Calculated properties

Pd in Fm-3m, +0.75% biaxial strain in the (111) plane by MEAM (force field) -> E_strain 1.409 meV per atom, average of the two in-plane principal stresses (tension taken as positive) 1.995 GPa
hexagonal Ni3Sn, [0001] axis strained uniaxially by -1% by MACE-MPA-0 (machine-learned potential) -> E_strain 0.865 meV per atom, uniaxial normal stress (compression negative) -2.149 GPa
MgSn2As2 in Cmc2_1, [100] axis strained uniaxially by -1% by DFT (PBEsol) (remark: doubtful) -> E_strain 0.501 meV per atom
Ti2PdNi3Al2 in P3m1, [1-100] axis strained uniaxially by +2% by EAM (force field) -> E_strain 0.450 meV per atom, uniaxial normal stress (compression negative) 0.319 GPa